Simulation summary

| Crystal | Symmetry | System | Method | Remark | Isotropic HFCC of titanium-47 [MHz] | ⁴⁷Ti anisotropic hyperfine coupling b (A∥ = a + 2b) [MHz] |
|---|---|---|---|---|---|---|
| rutile TiO2 | No. 136 | Mg_Ti-v_O associate, charge +1, spin 1/2, about C1 symmetry, nucleus: Ti with 6 O at 1.87 to 2.10 Å, 4.54 Å from the atom with the most spin, mean of 2 alike | r²SCAN on HSE06 geometries | this charge is never the stable one; in a test radical the isotropic part was over 25% off the all-electron value | -0.11 | -0.27 |